* Er2MgCo2 in Cmmm, (001) surface: RPBE (remark: on the Er side of (001), nearest to Er) DFT-RPBE N₂ dissociation barrier relative to the adsorbed molecule 1.42 eV, dissociative chemisorption energy of N₂ with fragments on neighbouring sites at the RPBE level -3.09 eV
* Ga₂PdTb (010) surface in Cmcm: RPBE (remark: on (010), nearest to Ga) DFT-RPBE N₂ dissociation barrier relative to the adsorbed molecule 1.73 eV, Ea(N₂(g) dissociative adsorption, RPBE) 1.46 eV, dissociative chemisorption energy of N₂ with fragments on neighbouring sites at the RPBE level 0.20 eV, RPBE energy of the N₂ dissociation transition state relative to the gas-phase molecule and clean surface 1.46 eV
* Pt₂EuLiP₂ (112̄1) surface in P3̄m1: RPBE DFT-RPBE N₂ dissociation barrier relative to the adsorbed molecule 2.54 eV, Ea(N₂(g) dissociative adsorption, RPBE) 2.37 eV, dissociative chemisorption energy of N₂ with fragments on neighbouring sites at the RPBE level 0.20 eV, RPBE energy of the N₂ dissociation transition state relative to the gas-phase molecule and clean surface 2.37 eV, DFT-RPBE adsorption energy Ead of molecularly adsorbed N₂ -0.17 eV